DFT results

compound & space group & case & functional & remark & result \\
\hline
NiCuAl2 (110) & Fm-3m & film thickness 6.2 Å & HSE06 & doubtful: it includes the strain energy of another functional's geometry & specific surface energy 1.4 J/m^2 \\
RhPt9Ni2 & P4/mmm & Mn substituting for Ni, 1 in 8 & GGA-PBEsol & - & average DOS within approximately ±0.4 eV of the Fermi level 1.495 states/eV per atom; spin polarisation near the Fermi level -10.10 %; total magnetic moment per cell 12.88 Bohr magnetons; maximum site-projected spin moment 3.582 Bohr magnetons \\
YNi2Al2 (100) & I4/mmm & film thickness 6.0 Å & LDA & - & calculated bandgap energy 0.0 eV \\
TaWCr2 & Fm-3m & - & HSE06 & - & average DOS within approximately ±0.4 eV of the Fermi level 0.530 states/eV per atom \\
NbCo4Ag & F-43m & - & LDA & - & formation energy from the elements -0.1 eV per atom \\
Si7C (100) & I-42m & film thickness 5.2 Å & r2SCAN+rVV10 & - & specific surface energy 1.8 J/m^2 \\
Ca3CoIn3Sn2 & P-62m & neutral Sn-on-Ca antisite, 27-atom cell, from the pure elements & HSE06 & doubtful: it includes the strain energy of another functional's geometry & energy of formation 0.9 eV \\
V5GaB2 & I4/mcm & neutral H_i defect, supercell of 32 atoms & BLYP & - & average DOS within approximately ±0.4 eV of the Fermi level 0.593 states/eV per atom \\